First-principles data

1. a shorted capacitor of polar (Pca21) Hf0.5Zr0.5O2 (001) between W(110) electrodes, 8 cation planes thick, ordered alloy, bcc W strained to fit the film, abrupt single-domain model, polarization counted from cubic fluorite, with 1/2 O removed for each outermost cation at its top interface, polarized toward the top interface, at the interface that the polarization points toward: r2SCAN+rVV10 (remark: not checked against measurements; the film reconstructed here) N_contacts/A for Hf(film)–W(electrode) 15.1 per nm², shortest Hf(film)–W(electrode) distance 2.80 Å, average Hf(film)–W(electrode) contact distance 3.26 Å